{"compound": "trigonal PbClI", "space_group": "P3m1", "method": "HSE06", "calculated smallest valence-to-conduction band gap at the same k-point [eV]": 3.455}
{"compound": "rhombohedral Tl2FBr", "space_group": "R-3m", "system": "constrained to the Cs2FBr lattice", "method": "MS2", "calculated smallest valence-to-conduction band gap at the same k-point [eV]": 2.759}